According to DFT (PBE), monoclinic SnCO4 (Cc) has a ΔH_f of -1.20 eV per atom. At the DFT (PBE) level, monoclinic ordered GeS0.25Se0.75 (Cc) (remark: doubtful: it includes the strain energy of another functional's geometry) shows a ΔH_f of -0.24 eV per atom.